DFT results

Q: What does MGGAC give for a (001)-oriented surface of orthorhombic Ra2PdO3 (Immm) (13.5-Å-thick slab)?
A: The ionization potential (IP) is 2.31 eV.

Task: estimate the HSE06 hybrid DFT result for a (100)-oriented surface of tetragonal SrB2C2 (P4/mbm) (13.5-Å-thick slab).
Answer: ionization potential (IP) 4.33 eV

Q: What does HISS give for a (11-20)-oriented surface of trigonal TlCrVI6 (P312) (7.1-Å-thick slab)?
A: The ionization potential (IP) is 6.59 eV.

Q: What does DFT (PBEsol) give for the (111) surface of Na2PdH6 (Fm-3m) (12.5 Å film)?
A: The ionization potential (IP) is 5.63 eV.

Q: What does rVV10 give for a (001) thin film of RbNaMgO2 (slab thickness of about 9 Å, indexed in the ordered cell, Rb atoms nearest the surface replaced with K)?
A: The ionization potential (IP) is 3.89 eV.

Q: What does HSE06 hybrid DFT give for a (010)-oriented surface of monoclinic InGa4NAs4 (Cm) (7.8-Å-thick slab)?
A: The ionization potential (IP) is 5.47 eV.

Task: estimate the r2SCAN+D3(BJ)-ATM result for the (100) surface of KLiZnTe2 (I-4m2) (8.7 Å film).
Answer: ionization potential (IP) 4.65 eV

Q: What does r2SCAN meta-GGA give for the (010) surface of AgZnInTe3 (Cm) (8.9 Å film)?
A: The ionization potential (IP) is 5.33 eV.

Task: estimate the HSE06 hybrid DFT result for a (100)-oriented surface of orthorhombic MgCd2S2Se (Imm2) (4.1-Å-thick slab).
Answer: ionization potential (IP) 6.65 eV

Q: What does HSE06 hybrid DFT give for a (110)-oriented surface of monoclinic Sr2Zr3O8 (C2/m) (11.2-Å-thick slab)?
A: The ionization potential (IP) is 6.55 eV.

Task: estimate the mBEEF result for the (010) surface of In5P2As2Sb (Cm) (8.6 Å film).
Answer: ionization potential (IP) 5.34 eV

Q: What does r2SCAN+SOC give for a (010)-oriented surface of monoclinic In3Al2P5 (C2/m) (3.7-Å-thick slab)?
A: The ionization potential (IP) is 4.95 eV.